DFT results

the ZnRh$_2$Sr (10-10) surface in R-3m (7.6 Å thick film) was studied in GAM, where its work function equals 3.6 eV.